Simulation summary

We ran DFT (r2SCAN) on AlCo2Ho2 (space group Immm) and found that its net moment without 4f moments is 0.00 μB per formula unit.